According to HSE06 hybrid DFT, a (101̄0)-oriented surface of CoAl₅ (P3̄m1) (12.1 Å film) (remark: doubtful) has a work function of 4.10 eV.
According to GGA-PBEsol, a (001) film of ZrNb2Mo2 (about 9 Å thick (on the ordered crystal's own axes), with Ta for the outermost Mo) has a work function of 4.67 eV.
According to MS-B86bl, a (010)-oriented surface of Au₄Al (Cmmm) (19.5 Å film) has a work function of 4.90 eV.
According to HSE06 hybrid DFT, a (100)-oriented surface of BaPd₂GeAs (I4/mmm) (4.4 Å film) has a work function of 3.53 eV.